Relaxed structures from a DFT study of Ta on Hf's site near the interface of amorphous HfO2 on amorphous SiO2

They can include metastable forms and reference structures, such as a clean host or a free molecule. Learned potentials proposed many of the starting structures, and made any amorphous part.

A periodic cell (Hf39O150Si35Ta, charge -4, net moment 1 μB), relaxed in r2SCAN:
225
Lattice="11 0 0 0 11 0 0 0 24.3671" pbc="T T T"
Hf 7.93 7.498 0.003
Si 8.058 2.509 0.142
O 0.706 9 0.515
O 1.176 3.433 0.6
O 7.111 1.396 0.886
O 9.386 2.938 0.974
Hf 10.682 4.862 1.15
O 8.884 5.958 1.077
Hf 4.332 7.521 1.214
O 2.119 0.246 1.377
O 4.346 1.173 1.436
O 6.358 6.715 1.4
O 8.652 8.685 1.536
Hf 0.114 10.637 1.53
Hf 7.31 10.297 1.637
O 5.237 9.28 1.783
Hf 2.409 2.251 1.946
O 9.184 0.26 1.981
Hf 7.466 5.328 2.419
O 0.649 6.035 2.436
O 4.161 3.435 2.461
O 2.764 8.896 2.498
O 3.356 6.573 2.672
O 0.35 1.525 2.811
Hf 5.743 2.177 2.783
O 7.397 3.268 2.791
Hf 3.82 10.504 2.752
O 6.004 0.202 2.999
Hf 9.374 2.164 3.018
O 9.771 4.351 3.022
O 0.033 9.106 3.023
O 1.741 3.659 3.43
Hf 1.549 7.668 3.478
Hf 9.227 8.281 3.466
O 7.611 9.482 3.586
Hf 3.742 4.956 3.745
O 5.781 5.272 3.673
O 2.869 1.209 3.756
O 7.996 6.612 3.909
O 8.403 0.986 4.364
Hf 0.225 4.899 4.423
O 10.621 6.987 4.553
O 4.331 10.004 4.708
O 5.603 1.746 4.812
O 2.033 5.946 4.811
Hf 1.338 2.033 4.865
O 10.252 2.846 4.921
Hf 6.323 10.305 4.868
O 2.029 8.654 5.236
Hf 6.502 6.256 5.367
O 6.022 8.293 5.383
O 9.429 9.011 5.421
O 0.3 0.314 5.512
O 3.917 3.866 5.453
O 4.42 6.33 5.586
Hf 9.246 0.1 5.925
O 1.348 3.808 5.928
O 7.394 4.469 5.898
Hf 4.029 8.377 6.103
O 10.141 5.253 6.25
Hf 4.537 2.196 6.393
Hf 8.986 3.554 6.504
Hf 9.88 7.271 6.461
O 2.545 1.567 6.55
O 7.346 10.549 6.606
Hf 2.752 5.15 6.668
Hf 1.072 9.869 6.725
O 7.937 6.846 6.967
O 8.57 1.665 7.057
O 2.947 9.808 7.289
O 5.024 0.438 7.391
O 0.521 7.969 7.377
O 3.181 7.019 7.585
O 10.026 10.182 7.635
O 6.045 2.736 7.728
O 5.103 8.682 7.87
O 3.472 3.618 8.008
Hf 6.938 0.848 8.143
O 0.05 2.893 8.11
O 1.28 5.453 8.125
O 5.619 5.648 8.31
Hf 1.847 2.086 8.412
O 1.125 0.204 8.475
O 8.803 4.12 8.478
Hf 7.687 5.906 8.779
Hf 4.072 10.361 8.896
Hf 1.745 7.322 9.014
Hf 10.803 4.543 9.192
O 9.67 6.443 9.17
Hf 5.165 3.829 9.253
Hf 4.848 7.346 9.301
O 3.454 1.294 9.492
O 6.174 10.375 9.513
O 8.48 1.015 9.585
Hf 10.376 10.562 9.556
O 3.197 8.641 9.663
O 6.924 7.463 9.792
O 0.469 8.805 9.846
O 3.39 6.082 10.064
O 5.999 2.09 10.197
O 6.936 4.489 10.171
O 1.423 3.481 10.298
Hf 8.032 2.776 10.525
O 9.053 9.185 10.541
O 0.838 6.109 10.585
O 0.007 0.865 10.889
O 9.855 3.633 10.896
Hf 10.275 7.515 10.899
Hf 7.083 9.278 10.894
O 4.034 3.692 11.008
O 5.148 8.311 11.29
O 3.986 10.618 11.303
Hf 4.277 1.675 11.413
Hf 2.498 4.998 11.457
Hf 0.294 2.526 11.798
O 8.93 6.52 12.05
Si 4.21 9.294 12.185
O 7.279 10.749 12.183
O 2.419 1.882 12.341
O 7.967 2.26 12.417
O 0.268 7.895 12.57
Si 7.039 1.084 13.048
O 5.489 1.55 12.975
O 0.954 4.279 12.974
O 7.234 8.152 13.04
O 2.921 8.666 12.95
O 3.408 5.822 13.053
Si 8.363 7.029 13.439
O 5.17 9.694 13.47
O 0.306 1.799 13.699
Si 1.85 1.394 13.801
O 2.021 10.827 13.997
Si 0.029 7.603 14.114
Si 6.123 8.617 14.177
O 9.59 4.119 14.328
O 7.68 5.875 14.344
Si 2.328 9.304 14.329
Si 0.19 4.54 14.399
Si 4.275 5.98 14.38
O 5.304 7.254 14.436
O 9.435 7.811 14.389
O 7.494 0.8 14.595
O 5.062 4.568 14.627
O 0.371 6.123 14.633
O 2.76 2.152 14.89
O 0.998 8.612 14.918
Si 8.39 4.729 15.243
O 7 9.307 15.364
O 3.421 9.247 15.524
O 7.201 3.769 15.829
O 0.712 3.872 15.777
O 3.411 6.21 15.754
Si 7.671 10.76 15.797
Si 5.577 3.864 15.994
O 4.919 2.402 16.284
O 9.225 10.771 16.327
Si 3.362 1.956 16.368
O 9.162 5.38 16.506
O 0.287 1.428 16.769
O 3.056 0.461 16.863
Si 3.37 9.893 17.001
O 6.867 0.224 17.119
Si 0.872 2.933 17.07
O 5.02 4.771 17.238
Si 4.13 6.141 17.208
O 2.471 2.883 17.361
Si 10.039 0.629 17.454
O 5.202 7.327 17.462
O 4.77 9.85 17.72
O 2.36 9.014 17.892
O 9.129 1.804 18.135
Si 8.851 5.683 18.058
O 7.46 6.425 18.154
O 3.002 6.397 18.334
Si 6.179 10.317 18.255
O 0.121 3.461 18.411
O 6.992 8.943 18.541
Si 6.348 7.456 18.609
O 10.021 6.583 18.663
O 10.565 10.707 18.68
O 8.663 4.288 18.831
Si 9.666 3.053 19.03
Si 2.558 7.834 19
O 5.977 0.14 19.602
O 1.151 7.601 19.661
Si 10.624 7.308 19.973
O 5.821 7.065 20.077
O 3.607 8.346 20.108
O 9.899 8.722 20.248
Si 10.004 10.325 20.178
O 8.514 10.897 20.283
O 9.688 2.754 20.621
Si 7.067 0.453 20.752
O 7.18 2.058 20.787
Si 4.653 7.584 21.111
O 10.508 6.359 21.257
O 10.954 10.95 21.326
Si 8.36 2.821 21.576
O 7.866 4.32 21.841
O 3.856 6.34 21.751
O 5.291 8.61 22.149
O 6.686 10.796 22.127
O 4.326 1.598 22.584
O 1.117 2.029 22.552
O 5.275 4.347 22.582
O 1.109 7.909 22.596
Si 0.616 0.485 22.723
O 2.665 4.186 22.85
Si 10.791 6.94 22.772
Si 3.932 5.207 22.937
O 8.563 2.095 23.007
Si 6.775 4.763 22.972
O 1.966 10.469 22.985
O 6.926 6.332 23.11
Si 5.653 9.943 23.095
O 9.489 7.77 23.208
Si 2.087 2.865 23.638
Si 1.767 8.907 23.702
O 0.06 5.718 23.773
Ta 3.705 0.642 23.888
O 10.719 0.342 24.027
O 6.877 9.322 24.138
O 3.234 8.498 24.172
O 7.162 3.907 24.35
O 4.061 5.91 24.363

A periodic cell (Hf39O150Si35Ta, net moment 1 μB), relaxed in r2SCAN:
225
Lattice="11 0 0 0 11 0 0 0 24.3671" pbc="T T T"
Ta 3.243 10.653 0.069
Hf 8.058 7.362 0.247
Si 7.888 2.42 0.262
O 6.933 3.755 0.281
O 1.103 3.297 0.615
O 6.911 1.261 0.897
Hf 4.545 7.706 0.888
O 1.369 7.755 0.975
O 9.232 2.792 1.12
Hf 10.514 4.533 1.171
O 1.744 0.084 1.329
O 6.39 8.096 1.42
O 9.088 8.735 1.374
Hf 7.249 10.094 1.486
Hf 10.795 10.507 1.478
O 8.725 5.859 1.573
O 4.013 0.847 1.793
O 3.628 9.235 1.765
O 8.943 0.209 1.912
Hf 2.254 2.024 1.997
O 0.691 5.645 2.311
O 3.673 6.625 2.344
O 4.152 3.355 2.521
O 0.103 1.244 2.725
Hf 5.619 1.918 2.665
O 0.222 9.082 2.877
O 5.841 10.762 2.909
O 7.36 2.975 2.996
Hf 1.65 7.499 2.998
Hf 9.223 1.88 3.142
O 9.81 4.048 3.257
Hf 7.921 4.926 3.3
O 7.649 9.212 3.342
O 1.469 3.285 3.434
Hf 9.375 8.243 3.399
Hf 3.709 10.389 3.42
Hf 4.082 5.073 3.659
O 6.04 5.504 3.672
O 2.543 0.943 3.874
Hf 0.456 4.893 4.311
O 10.962 7.026 4.317
O 2.803 8.661 4.293
O 8.197 0.587 4.37
O 8.379 6.664 4.377
O 2.274 5.874 4.487
O 5.407 1.627 4.625
Hf 6.644 10.123 4.841
Hf 1.21 1.911 5.028
O 10.08 2.256 5.15
O 4.641 10.155 5.17
O 3.97 3.851 5.319
O 9.419 9.061 5.291
O 6.159 8.172 5.409
O 7.702 4.406 5.462
O 4.516 6.268 5.569
O 0.346 0.098 5.695
Hf 6.581 6.235 5.734
O 1.36 3.827 5.84
O 10.245 5.233 6.011
Hf 9.256 0.266 6.054
Hf 4.108 8.34 6.061
Hf 9.893 7.235 6.162
Hf 4.523 2.17 6.325
O 2.506 1.603 6.613
Hf 9.154 3.556 6.58
Hf 2.817 5.109 6.566
O 7.335 10.598 6.676
O 8.436 1.771 7.132
O 8.118 6.798 7.066
O 0.498 7.963 7.121
O 2.8 9.69 7.303
Hf 0.84 10.004 7.255
O 3.14 7.002 7.389
O 4.944 0.516 7.512
O 5.988 2.845 7.584
O 5.097 8.69 7.845
O 9.818 10.277 7.769
O 3.482 3.655 7.927
O 0.028 3.003 7.986
O 1.31 5.439 8.043
O 5.886 5.75 8.029
Hf 6.823 0.931 8.213
Hf 1.868 2.213 8.486
O 8.833 4.214 8.467
O 0.921 0.433 8.68
Hf 1.712 7.351 8.783
Hf 7.841 6.014 8.937
Hf 4.057 10.299 8.903
Hf 5.161 3.971 9.215
Hf 10.856 4.586 9.227
O 9.831 6.447 9.277
Hf 4.945 7.346 9.314
O 3.365 1.234 9.476
O 8.472 1.094 9.641
O 3.222 8.451 9.631
O 0.464 8.903 9.551
O 6.127 10.396 9.567
Hf 10.122 10.782 9.731
O 6.97 7.565 9.808
O 3.826 5.759 9.878
O 6.002 2.166 10.036
O 6.91 4.606 10.174
O 1.419 3.49 10.261
O 1.11 6.238 10.507
Hf 7.999 2.884 10.569
O 9.096 9.243 10.648
O 9.869 3.663 10.884
Hf 10.455 7.656 10.891
O 4.029 3.605 10.972
Hf 7.085 9.325 10.987
O 10.877 0.868 11.146
O 3.908 10.549 11.25
O 5.149 8.304 11.29
Hf 4.212 1.631 11.369
Hf 2.624 5.029 11.408
Hf 0.301 2.587 11.896
O 9.03 6.633 11.925
O 7.358 10.878 12.139
Si 4.212 9.285 12.206
O 2.408 1.881 12.351
O 7.861 2.421 12.435
O 0.395 7.956 12.568
O 5.438 1.542 12.892
O 3.512 5.909 12.931
Si 7.004 1.169 13.033
O 1.046 4.327 12.971
O 7.297 8.209 12.984
O 2.983 8.685 13.072
Si 8.442 7.07 13.34
O 5.252 9.74 13.405
O 0.342 1.879 13.776
Si 1.882 1.44 13.859
O 2.071 10.877 14.049
Si 0.103 7.647 14.116
Si 6.189 8.659 14.147
O 9.642 4.16 14.232
O 7.73 5.889 14.179
Si 4.314 6.051 14.316
O 9.497 7.835 14.313
Si 0.24 4.58 14.407
O 5.369 7.301 14.391
Si 2.377 9.362 14.431
O 7.437 0.896 14.566
O 5.043 4.62 14.579
O 0.444 6.163 14.61
O 2.768 2.243 14.926
O 1.025 8.663 14.96
Si 8.407 4.758 15.129
O 7.055 9.36 15.32
O 3.405 6.322 15.652
O 3.439 9.339 15.658
O 7.194 3.845 15.752
O 0.659 3.924 15.826
Si 7.581 10.862 15.776
Si 5.571 3.968 15.972
Si 3.322 2.077 16.433
O 4.874 2.546 16.353
O 9.183 5.421 16.384
O 9.076 10.97 16.406
O 3.021 0.573 16.919
O 0.168 1.531 16.93
O 6.605 0.292 16.981
Si 4.112 6.294 17.117
Si 3.293 10.007 17.13
Si 0.788 3.034 17.165
O 5.043 4.952 17.176
O 2.394 2.974 17.426
O 5.166 7.507 17.354
Si 9.896 0.748 17.577
Si 8.848 5.81 17.905
O 7.511 6.658 17.904
O 2.242 9.128 17.996
O 4.605 9.961 18.017
Si 6.089 10.453 18.243
O 2.984 6.528 18.258
O 9.039 1.895 18.385
Si 6.357 7.591 18.449
O 0.021 3.597 18.5
O 10.054 6.676 18.516
O 6.943 9.102 18.525
O 10.321 10.667 18.704
O 8.56 4.474 18.762
Si 2.498 7.894 19.028
Si 9.546 3.257 19.13
O 6.095 0.387 19.525
O 1.137 7.582 19.784
O 5.855 7.067 19.905
Si 10.576 7.276 19.914
O 3.583 8.318 20.169
Si 9.917 10.263 20.225
O 9.809 8.649 20.306
O 8.489 10.914 20.627
Si 7.038 0.597 20.791
O 9.47 3.152 20.765
O 7.075 2.198 20.945
Si 4.72 7.505 20.978
O 10.365 6.151 21.071
O 0.049 10.834 21.222
O 3.983 6.182 21.602
Si 8.174 3.057 21.745
O 5.479 8.415 22.103
O 6.296 10.953 22.069
O 7.481 4.471 22.201
Si 0.631 0.299 22.654
O 0.779 1.943 22.657
O 2.38 4.093 22.67
Si 10.549 6.401 22.662
Si 3.592 5.164 22.805
O 1.002 7.17 22.774
O 2.154 10.739 22.868
Si 6.131 9.64 22.962
O 8.444 2.209 23.115
O 4.912 4.301 23.123
O 9.33 7.306 23.157
Si 6.44 4.724 23.44
Si 1.806 2.823 23.54
O 10.555 5.115 23.649
O 3.229 8.567 23.748
O 7.497 9.276 23.762
Si 2.048 7.463 23.942
O 10.715 10.763 23.869
O 6.406 6.255 23.953
O 3.163 6.165 24.061
O 2.938 1.897 24.241
O 5.219 10.002 24.268

A periodic cell (Hf39O150Si35Ta, charge -3), relaxed in r2SCAN:
225
Lattice="11 0 0 0 11 0 0 0 24.3671" pbc="T T T"
Si 8.319 2.384 0.029
Hf 7.695 7.351 0.242
O 0.646 8.954 0.522
O 1.115 3.552 0.601
O 7.531 1.13 0.666
O 9.487 2.925 0.995
Hf 4.073 7.649 1.148
Hf 10.53 4.881 1.197
O 4.654 9.841 1.185
O 8.558 5.742 1.355
O 5.989 7.469 1.403
O 2.156 0.1 1.483
O 8.758 8.594 1.549
Hf 5.697 2.034 1.632
Hf 7.494 10.246 1.594
Hf 0.155 10.546 1.608
Hf 2.319 2.216 1.972
O 9.271 0.134 2.128
O 4.176 3.337 2.202
O 0.507 6.012 2.498
O 3.228 6.435 2.575
O 2.937 8.82 2.634
O 5.956 0.325 2.73
O 7.367 2.907 2.691
O 0.366 1.486 2.803
Hf 3.802 10.625 2.924
Hf 9.344 2.005 3.1
Hf 7.731 4.861 3.067
O 0.109 9.061 3.089
O 9.744 4.224 3.156
O 1.759 3.635 3.423
Hf 9.233 8.294 3.532
O 7.542 9.474 3.496
Hf 3.831 4.845 3.591
O 5.815 5.33 3.562
Hf 1.609 7.62 3.557
O 2.847 1.242 3.776
O 8.056 6.71 4.025
O 8.401 0.805 4.433
Hf 0.294 4.897 4.482
O 10.689 6.985 4.652
O 4.466 10.032 4.748
O 2.094 5.919 4.795
Hf 6.449 10.539 4.84
Hf 1.341 2.015 4.944
O 10.273 2.719 4.991
O 5.758 1.431 5.097
O 7.666 4.397 5.25
O 2.12 8.661 5.266
O 4.015 3.869 5.375
Hf 6.51 6.413 5.385
O 6.115 8.334 5.435
O 0.336 0.257 5.548
O 9.367 8.977 5.481
O 4.469 6.381 5.587
O 1.411 3.812 5.917
Hf 9.296 0.061 6.068
Hf 4.122 8.438 6.147
O 10.197 5.203 6.293
Hf 4.608 2.197 6.387
Hf 8.979 3.54 6.453
Hf 9.886 7.231 6.523
O 2.581 1.569 6.553
Hf 2.861 5.168 6.632
O 7.357 10.539 6.677
Hf 1.138 9.845 6.777
O 7.907 6.65 6.966
O 8.598 1.669 7.083
O 3.01 9.835 7.334
O 0.569 7.939 7.357
O 5.003 0.548 7.593
O 3.256 7.024 7.593
O 6.145 2.836 7.676
O 10.068 10.098 7.687
O 5.155 8.718 7.924
O 3.527 3.629 7.994
O 0.084 2.88 8.071
O 1.356 5.44 8.082
Hf 6.94 0.875 8.182
O 5.668 5.66 8.335
Hf 1.89 2.093 8.428
O 8.794 4.135 8.414
O 1.133 0.221 8.478
Hf 7.714 5.905 8.878
Hf 1.792 7.302 9.001
Hf 4.102 10.379 8.997
Hf 10.839 4.542 9.108
O 9.718 6.484 9.064
Hf 5.202 3.842 9.241
Hf 4.876 7.363 9.329
O 8.523 1.008 9.605
O 3.413 1.3 9.575
O 6.203 10.392 9.576
Hf 10.413 10.565 9.599
O 3.214 8.628 9.688
O 6.952 7.492 9.821
O 0.511 8.803 9.829
O 6.024 2.091 10.147
O 3.418 6.079 10.054
O 6.974 4.488 10.21
O 1.452 3.483 10.261
Hf 8.066 2.766 10.538
O 0.853 6.095 10.537
O 9.093 9.193 10.56
O 9.885 3.642 10.829
O 0.06 0.861 10.923
Hf 10.316 7.514 10.865
Hf 7.122 9.29 10.934
O 4.075 3.705 11.004
O 5.163 8.328 11.313
O 4.006 10.632 11.341
Hf 4.297 1.703 11.437
Hf 2.527 4.997 11.442
Hf 0.319 2.554 11.778
O 8.921 6.53 11.971
Si 4.228 9.303 12.22
O 7.328 10.755 12.225
O 2.45 1.93 12.355
O 8.014 2.268 12.426
O 0.29 7.886 12.535
O 0.972 4.314 12.925
O 5.537 1.574 12.976
O 3.439 5.83 13.032
O 7.235 8.152 13.026
O 2.933 8.678 12.979
Si 7.081 1.098 13.069
Si 8.364 7.014 13.377
O 5.186 9.702 13.506
O 0.328 1.849 13.689
Si 1.866 1.425 13.804
O 2.024 10.854 13.981
Si 0.031 7.613 14.08
Si 6.148 8.616 14.189
O 9.619 4.128 14.282
O 7.683 5.847 14.262
O 9.434 7.789 14.331
Si 2.309 9.332 14.336
Si 0.214 4.566 14.355
Si 4.292 5.981 14.368
O 5.326 7.255 14.448
O 7.526 0.826 14.617
O 5.071 4.565 14.621
O 0.402 6.144 14.602
O 2.784 2.154 14.904
O 0.957 8.654 14.891
Si 8.41 4.735 15.19
O 7.037 9.308 15.366
O 3.361 9.266 15.566
O 0.764 3.904 15.72
O 3.413 6.208 15.734
O 7.226 3.788 15.813
Si 7.68 10.77 15.808
Si 5.599 3.877 15.992
O 4.927 2.423 16.313
Si 3.369 1.974 16.39
O 9.207 5.427 16.419
O 9.224 10.787 16.365
O 0.281 1.487 16.739
O 3.023 0.489 16.907
Si 0.883 2.988 17.026
Si 3.312 9.912 17.041
O 6.833 0.239 17.1
O 5.057 4.808 17.229
Si 4.14 6.161 17.183
Si 10.043 0.695 17.444
O 2.472 2.921 17.363
O 5.191 7.37 17.418
O 4.72 9.872 17.745
Si 8.883 5.776 17.956
O 7.524 6.578 17.987
O 2.321 9.025 17.961
O 9.112 1.878 18.086
Si 6.129 10.366 18.247
O 0.096 3.564 18.326
O 3.019 6.403 18.319
Si 6.358 7.494 18.538
O 10.068 6.63 18.608
O 6.936 9.003 18.585
O 8.617 4.388 18.729
O 10.607 10.825 18.696
Si 9.636 3.166 18.925
Si 2.563 7.811 19.029
O 5.928 0.241 19.568
O 1.198 7.5 19.761
O 5.864 6.985 19.988
Si 10.627 7.315 19.963
O 3.653 8.314 20.117
Si 9.983 10.373 20.141
O 8.465 10.884 20.147
O 9.968 8.771 20.187
O 9.675 2.918 20.52
Si 7.068 0.472 20.686
O 7.207 2.066 20.816
Si 4.728 7.508 21.047
O 10.315 6.382 21.235
O 10.772 0.031 21.388
Si 8.396 2.894 21.514
O 3.934 6.253 21.67
O 7.719 4.301 21.892
O 5.439 8.468 22.112
O 6.68 10.795 22.052
O 0.917 2.116 22.545
O 0.809 7.939 22.575
Si 0.457 0.556 22.769
O 5.093 4.184 22.76
O 2.513 4.256 22.765
Si 10.487 6.951 22.775
O 8.865 2.172 22.885
Si 3.833 5.224 22.931
Si 5.756 9.837 23.007
O 1.791 10.538 22.969
Si 6.633 4.539 23.089
O 9.153 7.683 23.237
O 6.731 6.064 23.459
Si 1.8 3.046 23.555
Si 1.561 8.954 23.587
O 10.784 5.733 23.803
O 3.092 8.682 23.957
O 10.67 0.397 24.146
O 6.938 9.354 24.125
O 5.202 1.337 24.196
Ta 3.81 0.101 24.339
O 2.802 1.97 24.252
O 7.069 3.495 24.31
O 3.828 6.027 24.303

A periodic cell (Hf39O150Si35Ta, charge +1), relaxed in r2SCAN:
225
Lattice="11 0 0 0 11 0 0 0 24.3671" pbc="T T T"
Ta 3.274 10.693 0.085
Si 7.88 2.428 0.299
Hf 7.979 7.364 0.287
O 6.889 3.737 0.358
O 1.09 3.258 0.602
Hf 4.528 7.564 0.843
O 6.914 1.252 0.917
O 1.352 7.775 1.014
O 9.224 2.802 1.149
Hf 10.502 4.533 1.166
O 1.783 10.856 1.349
O 6.322 8.179 1.364
O 9.05 8.738 1.359
Hf 7.263 10.134 1.506
Hf 10.766 10.428 1.46
O 8.697 5.883 1.592
O 3.855 9.287 1.627
O 3.983 0.852 1.761
O 8.957 0.199 1.923
Hf 2.171 1.955 2.031
O 0.706 5.591 2.31
O 3.662 6.592 2.317
O 4.136 3.337 2.544
O 0.131 1.216 2.578
Hf 5.614 1.928 2.698
O 0.164 9.041 2.905
O 5.838 10.793 2.899
O 7.378 2.932 3.028
Hf 1.583 7.452 3.026
Hf 9.253 1.87 3.152
O 9.813 4.04 3.256
Hf 7.916 4.898 3.336
O 7.618 9.202 3.345
Hf 9.328 8.213 3.42
Hf 3.704 10.336 3.371
O 1.458 3.219 3.456
Hf 4.08 5.055 3.672
O 6.036 5.482 3.662
O 2.527 0.889 3.861
O 2.811 8.633 4.184
Hf 0.456 4.841 4.332
O 10.931 6.972 4.311
O 8.226 0.566 4.366
O 8.356 6.644 4.398
O 2.264 5.851 4.486
O 5.43 1.614 4.651
Hf 6.628 10.137 4.848
Hf 1.254 1.875 5.096
O 10.126 2.237 5.13
O 4.618 10.134 5.13
O 3.981 3.836 5.322
O 9.419 9.026 5.295
O 6.163 8.171 5.42
O 7.711 4.389 5.473
O 4.518 6.262 5.561
O 0.369 0.071 5.727
Hf 6.586 6.23 5.759
O 1.383 3.806 5.854
O 10.255 5.204 6.024
Hf 9.274 0.221 6.058
Hf 4.125 8.334 6.075
Hf 9.907 7.207 6.182
Hf 4.552 2.173 6.358
O 2.539 1.587 6.647
Hf 9.167 3.528 6.601
Hf 2.835 5.093 6.582
O 7.342 10.58 6.672
O 8.46 1.739 7.118
O 8.127 6.793 7.073
O 0.528 7.935 7.104
O 2.817 9.683 7.292
Hf 0.851 9.973 7.306
O 3.151 6.99 7.382
O 4.962 0.501 7.505
O 6.024 2.835 7.597
O 5.109 8.671 7.837
O 9.821 10.255 7.782
O 3.513 3.639 7.931
O 0.04 2.989 7.986
O 1.34 5.41 8.049
O 5.907 5.744 8.021
Hf 6.839 0.919 8.221
Hf 1.884 2.203 8.528
O 8.838 4.191 8.479
O 0.927 0.43 8.704
Hf 1.736 7.324 8.786
Hf 7.865 6.014 8.947
Hf 4.075 10.291 8.912
Hf 5.178 3.966 9.235
Hf 10.873 4.572 9.235
O 9.864 6.441 9.24
Hf 4.958 7.335 9.325
O 3.389 1.219 9.489
O 0.496 8.891 9.513
O 8.492 1.102 9.629
O 3.238 8.445 9.621
O 6.132 10.384 9.556
Hf 10.118 10.796 9.746
O 6.983 7.561 9.801
O 3.84 5.75 9.879
O 6.023 2.163 10.041
O 6.921 4.616 10.181
O 1.437 3.47 10.269
O 1.127 6.221 10.509
Hf 8.023 2.899 10.555
O 9.118 9.229 10.633
O 9.897 3.659 10.886
Hf 10.49 7.658 10.877
O 4.047 3.598 10.983
Hf 7.102 9.312 10.982
O 10.889 0.858 11.166
O 5.152 8.298 11.289
O 3.923 10.542 11.273
Hf 4.232 1.622 11.395
Hf 2.638 5.017 11.43
Hf 0.315 2.576 11.926
O 9.086 6.593 11.883
O 7.395 10.893 12.077
Si 4.242 9.283 12.234
O 2.433 1.889 12.38
O 7.894 2.437 12.417
O 0.437 7.992 12.541
O 5.482 1.532 12.894
O 3.522 5.92 12.936
O 7.326 8.161 12.911
Si 7.054 1.168 12.997
O 1.064 4.323 12.979
O 3.042 8.696 13.146
Si 8.484 7.039 13.292
O 5.329 9.728 13.396
O 0.366 1.868 13.799
Si 1.914 1.456 13.897
O 7.746 5.873 14.126
Si 0.141 7.675 14.091
Si 6.256 8.618 14.109
O 2.146 10.899 14.096
O 9.663 4.174 14.246
Si 4.322 6.063 14.324
O 9.527 7.824 14.258
Si 0.258 4.607 14.414
O 5.41 7.287 14.385
O 7.553 0.861 14.498
Si 2.426 9.384 14.5
O 5.021 4.621 14.597
O 0.485 6.189 14.58
O 2.775 2.286 14.963
O 1.045 8.689 14.96
Si 8.406 4.768 15.118
O 7.197 9.283 15.235
O 7.19 3.86 15.746
O 3.423 6.377 15.658
Si 7.582 10.818 15.703
O 0.666 3.984 15.85
O 3.458 9.367 15.756
Si 5.569 4.001 15.997
O 4.855 2.602 16.427
O 9.145 5.479 16.368
Si 3.305 2.118 16.482
O 8.988 10.986 16.495
O 6.382 0.17 16.709
O 0.111 1.599 16.902
O 2.996 0.61 16.957
Si 4.123 6.356 17.128
Si 0.757 3.082 17.185
O 5.082 5.033 17.179
Si 3.293 10.056 17.225
O 5.141 7.597 17.402
O 2.358 3.003 17.468
Si 9.875 0.794 17.587
Si 8.815 5.851 17.893
O 7.502 6.739 17.933
O 2.24 9.155 18.068
Si 6.077 10.532 18.142
O 4.552 10.091 18.212
O 2.989 6.553 18.272
O 9.019 1.923 18.417
O 10.981 3.636 18.523
O 10.049 6.672 18.511
Si 6.352 7.677 18.477
O 6.926 9.194 18.509
O 8.507 4.507 18.733
O 10.399 10.718 18.678
Si 9.495 3.304 19.138
Si 2.486 7.896 19.068
O 6.414 0.663 19.203
O 1.12 7.562 19.807
Si 10.552 7.29 19.903
O 5.878 7.169 19.954
Si 9.987 10.287 20.183
O 3.544 8.287 20.251
O 9.789 8.681 20.251
O 8.64 0.061 20.622
Si 7.132 0.615 20.623
O 9.361 3.215 20.775
Si 4.698 7.468 21.021
O 6.991 2.148 21.098
O 10.31 6.196 21.087
O 0.151 10.751 21.201
O 3.999 6.083 21.567
O 6.301 10.614 21.564
Si 8.102 3.076 21.792
O 7.374 4.474 22.273
O 5.375 8.28 22.284
Si 0.622 0.25 22.649
O 0.752 1.893 22.649
O 2.344 4.035 22.656
Si 10.459 6.47 22.673
Si 3.536 5.126 22.789
O 0.879 7.304 22.812
Si 6.074 9.669 22.815
O 2.137 10.698 22.933
O 9.179 7.313 23.14
O 8.458 2.261 23.162
O 4.824 4.267 23.232
Si 1.772 2.774 23.529
Si 6.352 4.695 23.53
O 10.535 5.192 23.674
O 3.176 8.603 23.809
O 7.344 9.374 23.785
O 5.066 10.477 23.82
Si 1.978 7.505 23.948
O 10.7 10.719 23.859
O 3.065 6.183 23.988
O 6.277 6.219 24.096
O 2.9 1.803 24.224
